Calculated properties

[derived from VASP (r²SCAN) and from harmonic phonons (PBEsol)] LiTaB4 [P6/mmm]: C_V per unit volume at 298 K from PBEsol harmonic phonons = 2.79 MJ/(m³·K)
[derived from our DFT code (r²SCAN+U) and from harmonic phonons (PBEsol)] Li2CuCoO4 [R-3m]: C_V per unit volume at 298 K from PBEsol harmonic phonons = 3.84 MJ/(m³·K)